Computed values

[PBEsol] Li2AuP (#194), (0001) plane strained biaxially by -1.2%: density of states within about 0.2 eV of the Fermi energy = 0.082 states/eV per atom, energy relative to the unstrained structure = 3.373 meV atom⁻¹, ⟨σ∥⟩ (tension positive) = -3.110 GPa